First-principles data

Σ = 11 (113) grain boundary in rhodium modeled in a 2-fold cell with an interstitial nitrogen impurity at site 1 by PET-MAD (a learned potential) -> ΔE<sub>seg</sub> per defect -0.269 eV, grain boundary energy 0.251 J m-2, excess volume 0.332 Å
As impurity occupying Si site 8 in the amorphous Ti<sub>0.50</sub>Si<sub>0.50</sub> contact film on Si (sample 1, neighbouring atoms: 7 Ti and 1 Si) by a tunnelling model on r2SCAN (VASP, relaxed) -> base-10 logarithm of the contact resistivity in Ω·cm² -9.33
rhodium (111) surface with adsorbed O atoms by HSE06 (our DFT code, free layers: 2, k points: 12, layers: 4, vacuum ang: 18) -> O adatom adsorption energy (1/4 ML) -1.82 eV, differential O adsorption energy from 1/4 to 1/2 ML -1.57 eV, oxygen adsorption energy for the coverage step from 1/2 to 1 ML -0.902 eV, work function change at 1/4 ML 0.94 eV
Si²⁺ → O → Si²⁺ hop of Te in Si(001)/SiO<sub>2</sub> interface model A (across 10, Si–O–Si = 139°) by PET-MAD (a learned potential) -> formation energy E<sub>f</sub> relative to the atom in bulk crystalline Si 1.05 eV, E<sub>m</sub> 0.241 eV
Σ7 (123) boundary in molybdenum with sulfur replacing the host atom at its smallest-volume site by LDA (SIESTA, on a learned potential's structure, single-ζ) -> GB resistance-area product (RA) 1.124 fΩ m²
B migration along the Si⁰-Si³⁺-O path at a rough Si(001)/SiO<sub>2</sub> interface (entry 19, Si-Si bond length 2.35 Å, Si-O-Si angle 140°) by HSE06 (VASP, on relaxed structures) -> reaction energy ΔE for the diffusion step 1.17 eV, E<sub>m</sub> 2.26 eV
P for Ge in plane 3 (site 4, with 3 Ge and 1 Si as neighbours) at a contact of amorphous Ti0.50(Si,Ge)0.50 on Si0.5Ge0.5, sample 4 by r2SCAN (VASP, relaxed) -> segregation energy ΔE<sub>seg</sub> vs. bulk -0.322 eV, change in electron Schottky barrier height -0.392 eV, volume expansion caused by the dopant -0.877 Å³
adsorbed oxygen on a single-layer Tc skin on Mo(110) (slab strained by +6%) by r2SCAN (VASP, free layers: 2, layers: 4) -> O adatom adsorption energy (1/4 ML) -3.84 eV, differential O adsorption energy from 1/4 to 1/2 ML -3.77 eV, oxygen adsorption energy for the coverage step from 1/2 to 1 ML -3.02 eV, frequency of the oxygen vibration normal to the surface at 1/4 ML coverage 367 cm^-1
S-doped Cu Σ17(530) grain boundary (structure II, interstitial site 1) by PET-MAD (a learned potential) -> ΔE<sub>seg</sub> per defect -1.03 eV, grain boundary energy 0.833 J m-2, excess volume 0.670 Å
wide sample 6 of the Si/amorphous Ti<sub>0.50</sub>Si<sub>0.50</sub> interface with Sb in place of Si at site 5 of layer 1 (surrounded by 1 Ti and 4 Si) by HSE06+SOC -> segregation energy ΔE<sub>seg</sub> vs. bulk -0.589 eV, change in electron Schottky barrier height -0.0711 eV
S impurity occupying Ge site 9 in the amorphous Ti<sub>0.50</sub>Ge<sub>0.50</sub> contact film on Ge (sample 2, neighbouring atoms: 6 Ti and 2 Ge) by HSE06+SOC -> segregation energy ΔE<sub>seg</sub> vs. bulk -2.56 eV, change in electron Schottky barrier height 0.00705 eV
Se substituting for Si in atomic layer 1 of the interface between amorphous Ti<sub>0.50</sub>Si<sub>0.50</sub> and Si (site 2, coordinated by 2 Ti and 3 Si, sample 13) by r2SCAN -> volume expansion caused by the dopant 11.2 Å³, energy remaining after the dopant is removed -0.00037 eV, magnitude of the residual volume change ΔV<sub>res</sub> after dopant removal 0.32 Å³